| compound | symmetry | system | functional | remark | result |
|---|---|---|---|---|---|
| AlGa2N3 | P3m1, #156 | - | GGA-PBEsol | - | frequency of the lowest Γ-point optical mode (negative values denote imaginary frequencies) 121.5 cm-1; average ε∞ 5.418 |
| Ga2Al6P7N | Cm, #8 | +3% shear deformation between [001] and [010] | PW91 | doubtful: it includes the strain energy of another functional's geometry | ΔE vs. the undeformed cell 2.256 meV/atom |
| PdPt3Ge2Si2 | Pm, #6 | P = 2 GPa | PW91 | - | computed E_gap 0.0 eV |
| HfGeSi2O8 | Immm, #71 | - | GGA-PBEsol | - | mh* (harmonic average over directions) 1.481 m_e |